Relaxed structures from a DFT study of an In vacancy near the interface of Al2O3 on cation-terminated In0.5Ga0.5As(001)

They can include metastable forms and reference structures, such as a clean host or a free molecule. Learned potentials proposed many of the starting structures, and made any amorphous part.

A periodic cell (Al58As48Ga28H2In27O98, charge +3), relaxed in r2SCAN:
261
Lattice="11.849 0 0 0 11.7451 0 0.4268 0.5867 31.418" pbc="T T T"
Ga 2.774 3.585 0.029
In 6.659 5.573 0.01
O 7.577 10.462 0.045
Ga 9.14 3.065 0.126
In 6.114 0.18 0.348
In 11.569 6.481 0.301
Ga 8.867 9.176 0.349
Ga 2.919 9.229 0.854
As 4.371 4.84 1.439
As 7.633 1.838 1.634
As 7.644 7.412 1.66
As 10.452 10.788 1.69
As 10.343 4.636 1.785
As 1.584 7.509 1.805
As 4.453 10.691 1.948
As 0.112 3.133 3.011
In 5.899 3.303 3.01
Ga 9.068 0.432 3.138
Ga 3.042 6.092 3.167
In 6.068 8.942 3.176
In 11.862 9.155 3.163
Ga 8.925 6.097 3.287
Ga 3.305 11.778 3.729
As 1.52 4.586 4.531
As 7.671 10.589 4.533
As 10.409 1.98 4.595
As 7.477 4.671 4.645
As 10.294 7.653 4.636
As 4.448 1.871 4.698
As 4.348 7.595 4.653
As 1.593 10.501 4.78
In 6.073 0.258 6.115
Ga 2.949 3.219 6.15
Ga 8.925 3.316 6.131
In 11.878 6.169 6.102
Ga 8.942 9.131 6.11
In 11.899 0.385 6.159
In 5.965 6.178 6.174
Ga 3.033 9.045 6.21
As 1.659 1.777 7.644
As 7.629 1.771 7.57
As 4.334 4.696 7.572
As 10.305 4.72 7.601
As 1.642 7.588 7.602
As 7.581 7.674 7.582
As 4.42 10.567 7.573
As 10.3 10.601 7.558
Ga 3.052 0.282 9.083
Ga 8.96 0.293 9.087
In 5.98 3.234 9.052
In 11.889 3.247 9.122
Ga 3.017 6.147 9.092
Ga 8.948 6.202 9.068
In 5.984 9.107 9.111
In 11.889 9.112 9.058
As 4.406 1.762 10.528
As 7.586 4.726 10.508
As 4.397 7.592 10.54
As 10.323 7.624 10.542
As 1.647 10.572 10.509
As 7.597 10.576 10.543
As 10.317 1.742 10.561
As 1.64 4.733 10.554
In 6.037 0.334 12.03
Ga 3.019 3.25 11.981
Ga 8.958 3.262 11.999
Ga 2.988 9.062 11.958
Ga 8.944 9.074 12.015
In 11.923 0.275 12.066
In 6.026 6.168 12.069
In 11.915 6.184 12.09
As 4.382 10.528 13.336
As 1.646 1.842 13.46
As 7.614 1.845 13.482
As 4.397 4.675 13.467
As 10.335 4.667 13.526
As 1.651 7.681 13.538
As 10.299 10.508 13.479
As 7.635 7.62 13.553
Ga 3.063 0.295 14.738
Ga 8.983 0.32 14.885
Ga 3.043 6.15 14.923
In 5.973 9.169 14.897
In 5.951 3.223 15.013
In 11.92 3.244 15.096
Ga 8.998 6.093 15.057
In 11.791 9.026 15.071
As 1.603 10.727 16.199
As 4.494 1.483 16.322
As 7.46 10.788 16.304
As 4.485 7.588 16.373
As 10.368 1.602 16.483
As 7.634 4.569 16.519
As 1.766 4.733 16.472
As 10.366 7.46 16.673
Ga 2.885 9.078 17.413
Ga 8.751 9.136 17.511
Ga 3.075 2.931 17.616
In 6.412 6.475 17.791
In 0.432 0.508 18.017
Ga 8.879 2.838 17.996
O 1.513 8.025 18.155
In 6.089 0.411 18.286
In 0.488 6.209 18.294
O 7.371 8.189 18.402
O 1.628 2.15 18.574
O 7.867 1.508 18.922
O 4.347 3.352 18.932
H 9.647 3.734 19.003
O 2.805 10.045 19.09
O 8.757 10.175 19.144
O 3.413 6.056 19.504
O 4.342 0.721 19.593
Al 1.352 8.997 19.602
O 5.733 10.27 19.682
O 0.763 4.658 19.757
Al 4.61 4.859 19.772
O 6.104 5.849 19.792
Al 7.227 9.319 19.778
O 11.498 9.352 19.854
O 11.68 11.778 19.947
Al 1.179 2.986 20.061
Al 10.207 10.659 20.134
Al 4.046 10.806 20.139
O 11.822 6.993 20.489
Al 4.391 2.269 20.56
Al 8.053 1.485 20.742
O 11.498 2.523 20.813
O 6.304 2.206 20.898
Al 3.147 6.844 20.987
O 2.302 8.344 20.955
O 9.615 0.511 21.125
O 2.627 2.963 21.085
Al 0.515 5.544 21.244
O 7.232 8.234 21.224
O 4.799 4.048 21.364
Al 6.245 6.73 21.356
Al 11.027 8.366 21.357
O 8.599 3.116 21.491
O 9.615 9.595 21.47
Al 11.455 0.862 21.617
O 3.22 10.646 21.808
Al 10.33 3.309 21.925
Al 6.744 3.707 21.888
O 7.383 11.933 21.921
O 2.18 5.692 21.996
O 4.6 6.964 21.998
O 4.327 1.239 22.167
O 11.014 4.927 22.225
O 1.272 0.945 22.382
Al 3.119 4.104 22.43
O 6.986 5.456 22.357
O 9.921 7.413 22.504
Al 8.517 8.575 22.534
O 0.376 9.072 22.527
Al 2.194 9.271 22.474
Al 6.015 1.119 22.567
Al 9.014 11.478 22.804
Al 2.901 12.144 22.805
O 10.895 11.474 23.066
O 11.035 2.349 23.25
O 6.558 2.724 23.349
Al 10.351 6.031 23.481
O 1.646 3.772 23.615
O 4.205 4.79 23.69
O 2.916 8.118 23.653
O 8.569 9.972 23.73
Al 1.055 2.091 23.772
Al 3.854 6.591 23.766
Al 11.844 10.238 23.816
O 7.624 7.687 23.89
O 8.857 1.161 23.962
Al 7.391 5.962 24.027
O 1.822 10.349 24.088
O 2.81 1.333 24.349
O 9.03 5.161 24.253
O 6.169 0.487 24.35
O 11.811 6.368 24.455
Al 7.352 1.788 24.577
Al 1.24 5.111 24.745
O 5.26 6.796 24.822
Al 10.345 1.66 24.871
Al 8.207 8.933 25.149
Al 2.44 9.005 25.109
O 12.119 1.482 25.236
O 11.056 9.528 25.225
Al 5.061 4.787 25.261
O 6.846 4.818 25.269
O 2.692 5.921 25.302
O 6.377 9.569 25.47
O 9.512 7.549 25.614
Al 8.566 4.113 25.713
Al 11.461 7.764 25.721
O 10.251 3.322 25.798
Al 6.031 11.264 25.803
Al 3.668 1.569 25.864
Al 5.434 8.164 25.933
O 4.576 3.15 26.017
O 7.821 2.495 26.087
O 1.304 8.314 26.243
O 3.776 8.809 26.239
O 1.074 4.314 26.346
O 9.778 12.207 26.283
O 4.557 11.912 26.531
Al 10.341 10.469 26.67
Al 0.75 1.046 26.832
O 8.658 9.659 26.78
Al 2.664 5.128 27.032
O 4.573 5.429 27.012
O 12.153 11.151 27.001
O 2.383 1.579 27.14
Al 11.452 3.627 27.08
O 11.223 6.518 27.058
Al 9.466 6.584 27.072
O 6.639 7.531 27.168
O 6.897 12.022 27.193
Al 8.438 1.195 27.331
O 8.78 4.991 27.277
Al 2.673 8.131 27.614
Al 4.868 3.746 27.775
O 11.558 2.038 27.895
O 2.025 6.477 28.034
Al 7.849 8.714 28.121
O 10.954 9.318 28.139
Al 5.668 6.368 28.184
Al 5.375 0.53 28.288
O 3.103 3.881 28.351
Al 12.213 6.138 28.424
O 4.285 7.713 28.444
O 4.885 2.198 28.529
O 8.888 2.591 28.548
O 6.338 4.619 28.522
O 9.001 7.375 28.535
Al 0.416 10.375 28.539
Al 8.08 4.161 28.723
O 11.796 4.444 28.701
O 2.017 9.541 28.707
Al 3.059 1.983 28.776
O 9.076 11.946 28.806
O 6.509 9.702 28.856
Al 10.39 1.382 29.139
O 3.702 11.946 29.091
Al 10.245 8.355 29.468
Al 5.326 8.594 29.554
Al 7.802 10.961 29.643
O 11.641 11.699 29.591
O 11.555 7.043 29.716
O 8.788 9.432 29.735
O 6.213 7.07 29.825
Al 3.067 10.518 29.752
O 6.423 12.141 29.764
O 1.706 2.058 30.024
Al 0.608 3.461 30.023
O 8.418 4.695 30.446
O 10.885 2.599 30.582
O 4.245 9.47 30.607
H 3.929 2.856 31.056
O 1.48 4.589 31.106
O 10.729 8.736 31.211
O 2.182 10.874 31.239
In 0.703 0.593 31.318

A periodic cell (Al58As48Ga28H2In27O98, charge +2, net moment 1 μB), relaxed in r2SCAN:
261
Lattice="11.849 0 0 0 11.7451 0 0.4268 0.5867 31.418" pbc="T T T"
Ga 9.197 3.21 0.102
O 7.951 10.669 0.096
In 11.354 6.625 0.269
In 6.214 0.131 0.445
Ga 2.531 3.462 0.548
Ga 9.074 9.384 0.783
Ga 2.922 9.188 0.853
H 2.653 1.979 1.038
As 4.447 4.829 1.392
As 7.72 1.886 1.635
As 10.396 4.677 1.719
As 7.631 7.544 1.721
As 1.566 7.454 1.762
As 10.694 10.885 1.905
As 4.427 10.707 1.953
In 5.961 3.331 3.007
Ga 3.074 6.041 3.133
Ga 9.125 0.507 3.195
Ga 8.96 6.072 3.187
In 6.029 9.006 3.242
As 0.442 2.87 3.257
In 0.173 9.09 3.286
Ga 3.254 0.166 3.691
As 1.654 4.525 4.62
As 7.557 4.676 4.643
As 10.326 7.61 4.625
As 7.738 10.598 4.551
As 4.538 1.883 4.716
As 10.51 1.953 4.701
As 4.367 7.555 4.665
As 1.698 10.51 4.85
In 6.131 0.258 6.122
Ga 8.996 3.329 6.147
In 0.085 6.137 6.088
Ga 9.008 9.106 6.11
In 0.102 0.336 6.228
Ga 3.082 3.227 6.21
In 6.031 6.16 6.163
Ga 3.108 9.025 6.242
As 7.696 1.764 7.582
As 4.446 4.694 7.633
As 10.371 4.717 7.63
As 1.695 7.56 7.609
As 7.635 7.661 7.588
As 10.35 10.549 7.603
As 4.494 10.557 7.596
As 1.74 1.764 7.66
Ga 3.111 0.268 9.095
Ga 9.015 0.275 9.096
In 6.067 3.213 9.086
In 11.96 3.225 9.126
Ga 3.079 6.136 9.106
Ga 9.005 6.196 9.077
In 6.049 9.093 9.122
In 11.949 9.07 9.081
As 4.464 1.748 10.544
As 7.655 4.718 10.532
As 1.701 10.554 10.517
As 10.374 1.729 10.568
As 1.697 4.72 10.566
As 4.451 7.586 10.554
As 10.373 7.605 10.569
As 7.651 10.564 10.562
In 6.085 0.316 12.041
Ga 3.071 3.234 11.987
Ga 9.018 3.249 12.008
Ga 3.036 9.05 11.965
Ga 8.994 9.062 12.026
In 11.973 0.256 12.065
In 6.074 6.153 12.073
In 11.965 6.159 12.101
As 4.423 10.514 13.344
As 1.689 1.829 13.463
As 7.661 1.835 13.485
As 4.442 4.663 13.474
As 10.384 4.651 13.541
As 1.695 7.667 13.543
As 10.347 10.498 13.487
As 7.679 7.606 13.56
Ga 3.101 0.282 14.737
Ga 9.021 0.307 14.883
Ga 3.08 6.134 14.924
In 6.011 9.15 14.897
In 5.994 3.208 15.014
In 11.958 3.221 15.104
Ga 9.041 6.082 15.06
In 11.831 9.007 15.073
As 1.639 10.716 16.196
As 4.521 1.478 16.321
As 7.486 10.784 16.292
As 4.52 7.572 16.372
As 10.396 1.585 16.489
As 7.673 4.557 16.518
As 1.796 4.722 16.472
As 10.401 7.448 16.674
Ga 2.921 9.066 17.405
Ga 8.778 9.128 17.489
Ga 3.092 2.917 17.614
In 6.441 6.454 17.788
In 0.455 0.485 18.016
Ga 8.902 2.824 17.997
O 1.542 8.018 18.137
In 6.102 0.402 18.28
In 0.526 6.197 18.297
O 7.395 8.18 18.373
O 1.643 2.135 18.566
O 7.873 1.504 18.914
O 4.357 3.343 18.929
H 9.671 3.715 19.007
O 2.831 10.035 19.08
O 8.769 10.178 19.112
O 3.393 6.037 19.5
O 4.351 0.713 19.588
Al 1.373 8.994 19.581
O 0.764 4.636 19.75
Al 7.243 9.311 19.747
O 5.751 10.267 19.658
Al 4.603 4.851 19.77
O 6.093 5.845 19.78
O 11.518 9.342 19.817
O 11.691 11.767 19.945
Al 1.184 2.965 20.054
Al 10.217 10.65 20.114
Al 4.063 10.799 20.136
O 11.831 6.972 20.461
Al 4.401 2.258 20.56
Al 8.047 1.484 20.735
O 11.5 2.508 20.8
O 6.304 2.209 20.887
O 2.302 8.333 20.94
Al 3.137 6.828 20.987
O 9.61 0.5 21.107
O 2.63 2.941 21.078
Al 0.507 5.524 21.235
O 7.229 8.223 21.184
Al 6.234 6.726 21.349
Al 11.036 8.349 21.323
O 4.788 4.039 21.361
O 9.625 9.557 21.411
O 8.598 3.108 21.483
Al 11.458 0.852 21.615
O 3.228 10.628 21.797
Al 10.329 3.295 21.914
Al 6.739 3.7 21.888
O 7.378 11.936 21.913
O 2.169 5.674 21.989
O 4.589 6.941 21.987
O 4.334 1.218 22.163
O 11.003 4.915 22.211
O 6.968 5.447 22.343
O 1.28 0.93 22.377
Al 3.112 4.086 22.424
O 9.927 7.398 22.466
Al 8.524 8.562 22.484
O 0.371 9.062 22.503
Al 2.191 9.256 22.462
Al 6.016 1.105 22.588
Al 9.008 11.498 22.795
Al 2.908 12.12 22.804
O 10.89 11.461 23.037
O 11.041 2.336 23.232
O 6.551 2.714 23.346
Al 10.325 6.024 23.463
O 1.642 3.757 23.603
O 2.903 8.097 23.636
O 4.19 4.751 23.697
O 8.568 9.971 23.664
Al 1.07 2.074 23.768
Al 3.834 6.56 23.783
O 7.618 7.687 23.823
Al 11.833 10.225 23.797
O 8.859 1.18 23.944
Al 7.329 5.977 24.023
O 1.812 10.33 24.069
O 8.995 5.173 24.227
O 6.187 0.48 24.372
O 2.827 1.292 24.352
O 11.786 6.353 24.439
Al 7.353 1.794 24.588
Al 1.228 5.107 24.73
O 5.28 6.789 24.765
Al 10.349 1.684 24.864
Al 8.18 8.939 25.08
Al 2.413 8.978 25.095
O 12.123 1.481 25.221
O 6.833 4.796 25.249
O 11.036 9.535 25.206
Al 5.061 4.693 25.254
O 2.672 5.933 25.278
O 6.356 9.549 25.388
O 9.481 7.565 25.559
Al 8.568 4.14 25.693
Al 11.418 7.757 25.691
O 10.263 3.353 25.784
Al 6.085 11.235 25.836
Al 3.713 1.477 25.87
Al 5.401 8.161 25.886
O 4.637 3.046 26.002
O 7.846 2.52 26.075
O 1.258 8.303 26.222
O 3.738 8.763 26.226
O 9.784 0.497 26.251
O 1.077 4.3 26.321
Al 10.298 10.494 26.641
O 4.593 11.829 26.551
O 8.594 9.706 26.681
Al 0.763 1.046 26.814
Al 2.641 5.097 27.044
O 4.549 5.35 26.957
O 11.152 6.541 27.044
Al 9.389 6.646 27.05
O 12.133 11.16 26.989
O 2.414 1.498 27.131
Al 11.454 3.672 27.078
O 6.573 7.487 27.091
O 8.753 5.028 27.248
O 6.956 12.049 27.205
Al 8.478 1.251 27.319
Al 2.616 8.085 27.591
Al 4.881 3.657 27.765
O 11.611 2.083 27.875
O 1.937 6.446 28.009
Al 7.635 8.84 28.017
Al 5.62 6.334 28.134
O 10.828 9.435 28.149
O 3.116 3.799 28.293
Al 5.429 12.095 28.348
Al 12.118 6.208 28.443
O 4.178 7.568 28.425
O 4.934 2.098 28.547
O 8.915 2.648 28.533
O 6.314 4.6 28.495
O 8.866 7.459 28.464
O 6.073 9.739 28.459
Al 12.221 10.396 28.536
Al 8.067 4.198 28.696
O 11.8 4.488 28.707
O 1.959 9.516 28.694
Al 3.102 1.914 28.757
O 9.22 12.033 28.777
Al 10.481 1.483 29.15
O 3.715 11.888 29.13
Al 10.009 8.49 29.42
Al 5.201 8.582 29.429
O 8.443 9.49 29.528
O 11.716 11.763 29.602
O 6.203 7.133 29.74
O 11.409 7.177 29.67
Al 3.021 10.469 29.754
Al 8.07 11.153 29.753
O 6.519 12.025 29.849
Al 0.681 3.514 30.018
O 1.801 2.106 30.051
O 8.412 4.76 30.396
O 10.946 2.653 30.571
O 4.184 9.397 30.593
O 1.478 4.627 31.137
O 10.536 8.911 31.125
In 0.781 0.641 31.33
In 7.179 6.321 31.331
O 2.162 10.835 31.257

A periodic cell (Al58As48Ga28H2In27O98, charge +1), relaxed in r2SCAN:
261
Lattice="11.849 0 0 0 11.7451 0 0.4268 0.5867 31.418" pbc="T T T"
Ga 9.184 3.275 0.141
O 7.901 10.666 0.141
In 11.308 6.639 0.291
In 6.117 0.086 0.5
Ga 2.507 3.469 0.579
Ga 9.018 9.367 0.821
Ga 2.944 9.274 0.897
H 2.704 1.965 0.97
As 4.464 4.789 1.419
As 7.714 1.859 1.616
As 10.419 4.691 1.738
As 1.594 7.472 1.739
As 7.523 7.594 1.756
As 10.693 10.849 1.902
As 4.252 10.909 2.094
In 5.979 3.278 3.041
Ga 3.097 6.04 3.112
Ga 8.935 6.08 3.108
Ga 9.16 0.514 3.17
As 0.858 2.498 3.242
In 5.915 9.142 3.227
In 0.209 9.084 3.305
Ga 2.743 0.645 3.718
As 7.784 10.573 4.528
As 10.674 1.868 4.64
As 1.776 4.4 4.579
As 7.623 4.64 4.621
As 10.35 7.562 4.588
As 4.407 7.532 4.662
As 4.591 1.829 4.763
As 1.743 10.479 4.871
In 0.126 6.039 5.992
In 6.173 0.206 6.102
Ga 9.114 3.293 6.082
In 6.09 6.124 6.129
Ga 9.045 9.058 6.078
Ga 3.214 3.219 6.236
Ga 3.144 8.992 6.225
In 0.119 0.23 6.263
As 7.771 1.728 7.532
As 1.785 1.733 7.63
As 10.431 4.681 7.614
As 1.72 7.49 7.558
As 7.671 7.629 7.578
As 4.529 10.523 7.594
As 10.351 10.485 7.632
As 4.521 4.699 7.666
In 0.14 9 9.049
Ga 3.141 0.246 9.071
Ga 9.039 0.249 9.088
In 0.166 3.18 9.102
In 6.144 3.173 9.053
Ga 3.107 6.118 9.097
Ga 9.046 6.163 9.051
In 6.082 9.062 9.107
As 4.51 1.725 10.521
As 7.701 4.687 10.524
As 1.73 10.513 10.491
As 10.409 1.704 10.559
As 1.731 4.689 10.559
As 4.478 7.567 10.553
As 10.406 7.567 10.566
As 7.674 10.536 10.562
In 6.107 0.291 12.031
Ga 3.112 3.207 11.967
Ga 9.056 3.222 11.999
Ga 3.062 9.031 11.955
Ga 9.024 9.035 12.012
In 12.006 11.965 12.039
In 6.104 6.121 12.051
In 11.997 6.124 12.091
As 4.444 10.496 13.345
As 1.719 1.801 13.445
As 7.686 1.812 13.478
As 4.471 4.641 13.47
As 10.411 4.628 13.544
As 1.72 7.644 13.538
As 10.374 10.475 13.478
As 7.702 7.58 13.551
Ga 3.122 12.007 14.735
Ga 9.043 0.282 14.872
Ga 3.104 6.114 14.916
In 6.034 9.125 14.886
In 6.021 3.187 15.007
In 11.986 3.191 15.089
Ga 9.062 6.063 15.054
In 11.855 8.986 15.064
As 1.652 10.704 16.198
As 4.533 1.47 16.324
As 7.498 10.769 16.285
As 4.535 7.558 16.373
As 10.41 1.567 16.485
As 7.69 4.543 16.52
As 1.811 4.706 16.466
As 10.415 7.438 16.673
Ga 2.934 9.053 17.407
Ga 8.789 9.119 17.487
Ga 3.1 2.91 17.618
In 6.455 6.441 17.789
In 0.465 0.477 18.018
Ga 8.915 2.81 17.992
O 1.553 8.008 18.142
In 6.107 0.396 18.276
In 0.536 6.187 18.288
O 7.408 8.169 18.376
O 1.648 2.13 18.574
O 7.873 1.501 18.916
O 4.359 3.342 18.936
H 9.689 3.689 19.008
O 2.839 10.028 19.083
O 8.774 10.177 19.109
O 3.391 6.036 19.506
O 4.356 0.712 19.596
Al 1.377 8.988 19.581
Al 7.249 9.307 19.743
O 5.756 10.264 19.656
O 0.762 4.635 19.752
Al 4.601 4.852 19.777
O 6.093 5.845 19.784
O 11.525 9.346 19.818
O 11.69 11.772 19.948
Al 1.185 2.965 20.059
Al 10.219 10.652 20.116
Al 4.066 10.798 20.139
O 11.831 6.974 20.463
Al 4.403 2.259 20.568
Al 8.043 1.489 20.738
O 11.5 2.512 20.809
O 6.303 2.217 20.891
O 2.301 8.334 20.945
Al 3.134 6.828 20.992
O 9.606 0.504 21.107
O 2.629 2.943 21.084
Al 0.502 5.526 21.237
O 7.228 8.224 21.183
Al 11.037 8.35 21.325
O 4.785 4.042 21.368
Al 6.231 6.729 21.352
O 9.625 9.553 21.405
O 8.598 3.112 21.487
Al 11.456 0.855 21.619
O 3.226 10.634 21.799
Al 10.327 3.299 21.922
Al 6.738 3.705 21.896
O 7.376 11.944 21.919
O 2.163 5.675 21.991
O 4.586 6.945 21.989
O 4.334 1.221 22.171
O 10.997 4.92 22.215
O 6.963 5.452 22.349
O 1.277 0.936 22.384
Al 3.108 4.09 22.433
O 9.925 7.402 22.468
Al 8.524 8.566 22.485
O 0.369 9.065 22.507
Al 2.188 9.262 22.465
Al 6.015 1.109 22.602
Al 9.007 11.509 22.801
Al 2.904 12.124 22.813
O 10.888 11.461 23.03
O 11.035 2.342 23.242
O 6.553 2.718 23.352
Al 10.317 6.029 23.471
O 1.636 3.763 23.608
O 2.9 8.106 23.638
O 4.188 4.758 23.703
O 8.566 9.977 23.66
Al 1.065 2.079 23.779
Al 3.827 6.567 23.795
O 7.614 7.697 23.822
Al 11.83 10.232 23.801
O 8.86 1.185 23.954
Al 7.314 5.99 24.032
O 1.81 10.338 24.068
O 8.983 5.184 24.233
O 6.189 0.484 24.38
O 2.821 1.302 24.358
O 11.777 6.361 24.444
Al 7.353 1.799 24.599
Al 1.22 5.116 24.737
O 5.28 6.804 24.764
Al 10.34 1.704 24.885
Al 2.406 8.985 25.099
Al 8.172 8.952 25.082
O 12.114 1.488 25.229
O 11.027 9.549 25.209
Al 5.051 4.698 25.266
O 6.822 4.806 25.254
O 2.664 5.945 25.274
O 6.347 9.561 25.385
O 9.473 7.579 25.563
Al 8.559 4.157 25.708
Al 11.408 7.768 25.699
O 10.258 3.377 25.79
Al 3.702 1.487 25.883
Al 5.394 8.174 25.893
Al 6.078 11.245 25.851
O 4.629 3.057 26.008
O 7.844 2.535 26.078
O 1.248 8.315 26.221
O 3.729 8.768 26.23
O 9.773 0.516 26.272
O 1.07 4.313 26.325
Al 10.289 10.51 26.649
O 4.58 11.835 26.551
O 8.582 9.727 26.676
Al 0.748 1.062 26.829
O 4.537 5.367 26.96
O 12.129 11.172 26.99
O 2.401 1.513 27.136
Al 11.445 3.696 27.093
Al 2.631 5.111 27.055
O 11.142 6.555 27.052
Al 9.377 6.669 27.062
O 6.562 7.502 27.095
O 6.945 12.069 27.214
Al 8.465 1.272 27.344
O 8.736 5.054 27.257
Al 2.606 8.103 27.604
Al 4.869 3.669 27.777
O 11.592 2.103 27.877
O 1.924 6.464 28.007
Al 7.617 8.872 28.021
Al 5.607 6.355 28.149
O 10.811 9.463 28.155
O 3.108 3.812 28.293
O 4.163 7.586 28.44
O 6.039 9.757 28.44
Al 5.418 12.097 28.369
O 4.919 2.104 28.547
O 8.902 2.682 28.53
O 6.297 4.618 28.499
Al 12.107 6.233 28.46
O 8.852 7.493 28.466
Al 12.212 10.415 28.544
Al 8.052 4.227 28.717
O 11.794 4.511 28.715
O 1.95 9.53 28.697
Al 3.087 1.924 28.768
O 9.199 12.073 28.814
O 3.695 11.897 29.132
Al 10.471 1.515 29.171
Al 9.987 8.52 29.431
Al 5.188 8.607 29.443
O 8.421 9.531 29.52
O 11.705 11.785 29.6
O 6.196 7.16 29.744
O 11.407 7.223 29.671
Al 3.008 10.479 29.772
Al 8.058 11.189 29.798
O 6.495 12.033 29.871
O 1.778 2.116 30.046
Al 0.666 3.532 30.037
O 8.383 4.792 30.408
O 10.933 2.68 30.578
O 4.19 9.434 30.614
O 1.488 4.648 31.124
O 10.481 8.917 31.139
In 0.76 0.653 31.34
O 2.138 10.847 31.259
In 7.138 6.339 31.364
